First-principles data

orthorhombic Mg₅Pt₃ intermetallic (space group No. 65) / DFT (PBEsol) / formation energy: -0.64 eV/atom